First-principles data

PET-OMat-S (machine-learned potential) gives HfVN2 [R3m] a V/N of 12.9 Å^3/atom.